* CoNiAsI (#156), two-dimensional crystal, 4-layer slab: rev-vdW-DF2 D(E) averaged from about 0.2 eV below to about 0.2 eV above EF 0.883 states/eV per atom
* 2H-tantalum(IV) sulfide (#194), two-dimensional crystal, 3-layer slab: LDA (VWN) D(E) averaged from about 0.2 eV below to about 0.2 eV above EF 0.745 states/eV per atom
* Co2HfSi2(100) (#139), film 3.7 angstroms in thickness: PW91 D(E) averaged from about 0.2 eV below to about 0.2 eV above EF 0.872 states/eV per atom
* TiWAgCu2 (#107): GGA-PBEsol D(E) averaged from about 0.2 eV below to about 0.2 eV above EF 0.857 states/eV per atom
* InBNSb (P3m1): rev-vdW-DF2 D(E) averaged from about 0.2 eV below to about 0.2 eV above EF 0.146 states/eV per atom, shear modulus (VRH average) 42.26 GPa, modulus of elasticity (Hill average) 108.4 GPa, c11 155.3 GPa, c12 60.05 GPa, c13 28.80 GPa
* tetragonal cesium superoxide(001) (#139), film 17.9 angstroms in thickness: r²SCAN D(E) averaged from about 0.2 eV below to about 0.2 eV above EF 2.203 states/eV per atom
* B2 SiCo(110), film 13.8 angstroms in thickness: GGA-PBE D(E) averaged from about 0.2 eV below to about 0.2 eV above EF 0.604 states/eV per atom, spin polarization near EF -19.29 %, max. atomic spin moment ms 0.676 μB
* NiCuAl, (110) slab, ~12 Å thick, outermost Al replaced by Ga: r²SCAN D(E) averaged from about 0.2 eV below to about 0.2 eV above EF 0.453 states/eV per atom
* MnSb (manganese antimonide) (#194), (11-20) surface, film 4.0 angstroms in thickness: r²SCAN D(E) averaged from about 0.2 eV below to about 0.2 eV above EF 0.490 states/eV per atom, spin polarization near EF 8.62 %, max. atomic spin moment ms 3.640 μB
* CoCu2, (001) slab, ~11 Å thick, outermost Cu replaced by Ru: GGA-PBEsol D(E) averaged from about 0.2 eV below to about 0.2 eV above EF 1.044 states/eV per atom, spin polarization near EF -14.75 %, max. atomic spin moment ms 0.165 μB
* α-Sr2VO4 (I4/mmm), (001) surface, 6.3 Å film: AM05 D(E) averaged from about 0.2 eV below to about 0.2 eV above EF 0.385 states/eV per atom, spin polarization near EF 82.20 %, max. atomic spin moment ms 0.631 μB
* orthorhombic OsB2 (Pmmn), (100) surface, 4.3 Å film: GGA-PBE D(E) averaged from about 0.2 eV below to about 0.2 eV above EF 0.355 states/eV per atom
* C54 TiGe2 (Fddd), (100) surface, 6.2 Å film: GGA-PBE D(E) averaged from about 0.2 eV below to about 0.2 eV above EF 0.839 states/eV per atom
* Hf2S (dihafnium sulfide) (#194): GGA-PBE D(E) averaged from about 0.2 eV below to about 0.2 eV above EF 0.406 states/eV per atom
* CuO (copper(II) oxide) (#131), (101) surface, film 15.1 angstroms in thickness: GGA-PBEsol D(E) averaged from about 0.2 eV below to about 0.2 eV above EF 0.577 states/eV per atom
* Ta2Ga3, (100) slab, around 10 Å thick, {310} surface in the parent cubic setting, substitutional Al on the outermost Ga sites: GGA-PBE D(E) averaged from about 0.2 eV below to about 0.2 eV above EF 0.564 states/eV per atom
* PdPtSTe (#160): LDA D(E) averaged from about 0.2 eV below to about 0.2 eV above EF 0.556 states/eV per atom, mean Fermi speed 6.201 10⁵ m/s
* NbWMoSi6 (Fmm2): GGA-PBEsol D(E) averaged from about 0.2 eV below to about 0.2 eV above EF 0.284 states/eV per atom
* Hf2CN(10-10) (#164), film 5.5 angstroms in thickness: r²SCAN D(E) averaged from about 0.2 eV below to about 0.2 eV above EF 0.689 states/eV per atom
* PbGe(110) (#216), film 11.4 angstroms in thickness: r²SCAN (remark: doubtful) D(E) averaged from about 0.2 eV below to about 0.2 eV above EF 0.182 states/eV per atom
* HgIn, (11-20) slab, ~7 Å thick, outermost Hg replaced by Pb: LDA (remark: doubtful) D(E) averaged from about 0.2 eV below to about 0.2 eV above EF 0.423 states/eV per atom
* FeB-type TiSi (Pnma): r2SCAN+rVV10 D(E) averaged from about 0.2 eV below to about 0.2 eV above EF 0.271 states/eV per atom
* Zr2CN (R-3m), (11-20) surface, 8.2 Å film: GGA-PBEsol D(E) averaged from about 0.2 eV below to about 0.2 eV above EF 0.264 states/eV per atom
* TaSnS4 (P2/m), sheet, 1 layer: LDA D(E) averaged from about 0.2 eV below to about 0.2 eV above EF 0.426 states/eV per atom